formula	symmetry	theory	mean distance from the Se site to its 12 nearest neighbours [Å]
Pd4PtSe	C2/m	PBEsol	2.797